rhombohedral germanium selenide by LDA => modulus of rigidity (Hill average) 37.79 GPa, VRH Young's modulus 92.31 GPa, elastic stiffness coefficient c11 128.3 GPa, elastic stiffness coefficient c12 26.84 GPa, elastic stiffness coefficient c13 35.01 GPa
AgBiPI (space group R3m) by MACE-MPA-0+D3(BJ) (machine-learned potential) => modulus of rigidity (Hill average) 8.76 GPa, VRH Young's modulus 24.57 GPa, elastic stiffness coefficient c11 61.99 GPa, elastic stiffness coefficient c12 32.31 GPa, elastic stiffness coefficient c13 34.59 GPa, elastic stiffness coefficient c33 52.47 GPa
half-Heusler ScNiSb by GGA-PBEsol => modulus of rigidity (Hill average) 73.41 GPa, VRH Young's modulus 181.7 GPa, elastic stiffness coefficient c11 218.8 GPa, elastic stiffness coefficient c12 63.69 GPa, elastic stiffness coefficient c44 70.78 GPa
ZnTe (zinc telluride) (space group F-43m) by Stillinger-Weber (force field) => modulus of rigidity (Hill average) 19.99 GPa, VRH Young's modulus 53.04 GPa, elastic stiffness coefficient c11 72.97 GPa, elastic stiffness coefficient c12 40.18 GPa, elastic stiffness coefficient c44 22.81 GPa, Voigt-Reuss-Hill Poisson ratio ν_VRH 0.327 [measured: shear modulus = 23.5 GPa, Young's modulus = 61 GPa (literature aggregate value), C11 = 71.3 GPa (300 K), C12 = 40.7 GPa (cubic), C44 = 31.2 GPa (300 K), Poisson's ratio = 0.3]
wurtzite indium phosphide (space group P63mc) by PBEsol+D3(BJ) => modulus of rigidity (Hill average) 31.59 GPa, VRH Young's modulus 82.26 GPa, elastic stiffness coefficient c11 114.7 GPa, elastic stiffness coefficient c12 51.51 GPa, elastic stiffness coefficient c13 39.32 GPa [measured: InP (F-43m): shear modulus = 34 GPa; InP (zincblende, F-43m): Young's modulus = 93.8 GPa (isotropic polycrystal average)]
In2AlN3 (space group I-4m2) by MACE-MPA-0 (machine-learned potential) => modulus of rigidity (Hill average) 60.96 GPa, VRH Young's modulus 159.2 GPa, elastic stiffness coefficient c11 233.1 GPa, elastic stiffness coefficient c12 53.78 GPa, elastic stiffness coefficient c13 115.9 GPa, elastic stiffness coefficient c33 196.8 GPa
PtCu3 (space group Pm-3m) by EAM (force field) => modulus of rigidity (Hill average) 51.68 GPa, VRH Young's modulus 140.2 GPa, elastic stiffness coefficient c11 196.3 GPa, elastic stiffness coefficient c12 146.4 GPa, elastic stiffness coefficient c44 83.77 GPa, Voigt-Reuss-Hill Poisson ratio ν_VRH 0.357
ScGaAl6N8 (space group C2/m) by MACE-MPA-0 (machine-learned potential) => modulus of rigidity (Hill average) 151.8 GPa, VRH Young's modulus 373.0 GPa, Voigt-Reuss-Hill Poisson ratio ν_VRH 0.229, vL (polycrystal) 9.846 km s⁻¹, vt (polycrystal) 5.838 km s⁻¹, Debye temperature (elastic) 923.4 K
RuIrNi (space group P3m1) by PET-OMat-S (machine-learned potential) => modulus of rigidity (Hill average) 143.7 GPa, VRH Young's modulus 365.0 GPa, elastic stiffness coefficient c11 505.7 GPa, elastic stiffness coefficient c12 170.3 GPa, elastic stiffness coefficient c13 137.4 GPa, elastic stiffness coefficient c33 480.4 GPa
Bi2RuFeO6 (space group R3) by PET-OMat-S (machine-learned potential) => modulus of rigidity (Hill average) 33.12 GPa, VRH Young's modulus 89.78 GPa, elastic stiffness coefficient c11 187.1 GPa, elastic stiffness coefficient c12 127.6 GPa, elastic stiffness coefficient c13 70.48 GPa, elastic stiffness coefficient c33 102.7 GPa
Pb4Zn4S7Se (space group Cm) by PET-OMat-S (machine-learned potential) => modulus of rigidity (Hill average) 16.16 GPa, VRH Young's modulus 43.10 GPa, Voigt-Reuss-Hill Poisson ratio ν_VRH 0.334, vL (polycrystal) 3.346 km s⁻¹, vt (polycrystal) 1.671 km s⁻¹, Debye temperature (elastic) 190.9 K
ordered LaSe0.75S0.25 (space group Pm-3m) by GGA-PBE => modulus of rigidity (Hill average) 34.82 GPa, VRH Young's modulus 89.88 GPa, elastic stiffness coefficient c11 177.5 GPa, elastic stiffness coefficient c12 18.58 GPa, elastic stiffness coefficient c44 18.53 GPa
Ti2CuAl (space group P4/mmm) by EAM (force field) (remark: doubtful: it relaxed to a cell whose proportions differ from the given one's by over 8%) => modulus of rigidity (Hill average) 36.79 GPa, VRH Young's modulus 98.61 GPa, elastic stiffness coefficient c11 135.1 GPa, elastic stiffness coefficient c12 90.16 GPa, elastic stiffness coefficient c13 90.30 GPa, elastic stiffness coefficient c33 117.0 GPa
LuYO3 (space group P3m1) by GGA-PBEsol => modulus of rigidity (Hill average) 50.18 GPa, VRH Young's modulus 136.2 GPa, elastic stiffness coefficient c11 272.4 GPa, elastic stiffness coefficient c12 159.6 GPa, elastic stiffness coefficient c13 106.1 GPa, elastic stiffness coefficient c33 192.2 GPa
FeCoPtNi (space group Pmmm) by EAM (force field) => modulus of rigidity (Hill average) 51.74 GPa, VRH Young's modulus 142.0 GPa, Voigt-Reuss-Hill Poisson ratio ν_VRH 0.372, vL (polycrystal) 4.416 km s⁻¹, vt (polycrystal) 1.992 km s⁻¹, Debye temperature (elastic) 294.3 K
SnGeHf2O8 (space group Cmm2) by SevenNet-0+D3(BJ) (machine-learned potential) => modulus of rigidity (Hill average) 94.20 GPa, VRH Young's modulus 244.1 GPa, Voigt-Reuss-Hill Poisson ratio ν_VRH 0.296, vL (polycrystal) 6.389 km s⁻¹, vt (polycrystal) 3.441 km s⁻¹, Debye temperature (elastic) 502.9 K
alpha-germanium by GFN1-xTB (tight binding) => modulus of rigidity (Hill average) 33.02 GPa, VRH Young's modulus 85.50 GPa, elastic stiffness coefficient c11 104.2 GPa, elastic stiffness coefficient c12 51.92 GPa, elastic stiffness coefficient c44 38.59 GPa, Voigt-Reuss-Hill Poisson ratio ν_VRH 0.295 [measured: shear modulus = 54.8 GPa, Young's modulus = 130 GPa, C11 = 129.2 GPa (single crystal, 273 K, high purity), C12 = 47.9 GPa (single crystal, 293 K, ultrasonic), C44 = 67.1 GPa (diamond structure), Poisson's ratio = 0.28]
MgVPCl (space group P4/mmm) by PET-OMat-S (machine-learned potential) => modulus of rigidity (Hill average) 41.44 GPa, VRH Young's modulus 103.5 GPa, ω_max(Γ) of the simulation cell 307.1 cm^-1
InGa2Al2N5 (space group R3m) by PET-OMat-S (machine-learned potential) => modulus of rigidity (Hill average) 95.40 GPa, VRH Young's modulus 239.3 GPa, elastic stiffness coefficient c11 307.4 GPa, elastic stiffness coefficient c12 92.45 GPa, elastic stiffness coefficient c13 73.65 GPa, elastic stiffness coefficient c33 366.9 GPa
Tl2Te5 (space group I4/m) by GGA-PBE => modulus of rigidity (Hill average) 8.85 GPa, VRH Young's modulus 21.27 GPa, elastic stiffness coefficient c11 25.65 GPa, elastic stiffness coefficient c12 -1.14 GPa, elastic stiffness coefficient c13 6.33 GPa
CdTiBi2 (space group R3m) by PET-OMAD-S (machine-learned potential) => modulus of rigidity (Hill average) 7.13 GPa, VRH Young's modulus 20.31 GPa, elastic stiffness coefficient c11 59.05 GPa, elastic stiffness coefficient c12 51.57 GPa, elastic stiffness coefficient c13 33.77 GPa, elastic stiffness coefficient c33 50.32 GPa
BeCu3O4 (space group P3m1) by SevenNet-l3i5 (machine-learned potential) => modulus of rigidity (Hill average) 25.02 GPa, VRH Young's modulus 71.16 GPa, elastic stiffness coefficient c11 174.2 GPa, elastic stiffness coefficient c12 113.0 GPa, elastic stiffness coefficient c13 138.8 GPa, elastic stiffness coefficient c33 320.5 GPa
LaCuNCl (space group R3m) by PET-MAD-S 1.6 (machine-learned potential) => modulus of rigidity (Hill average) 11.47 GPa, VRH Young's modulus 32.44 GPa, elastic stiffness coefficient c11 84.42 GPa, elastic stiffness coefficient c12 48.55 GPa, elastic stiffness coefficient c13 44.06 GPa, elastic stiffness coefficient c33 135.2 GPa
Ti4AgCu3 (space group Amm2) by PET-MAD-S 1.6 (machine-learned potential) => modulus of rigidity (Hill average) 56.44 GPa, VRH Young's modulus 147.1 GPa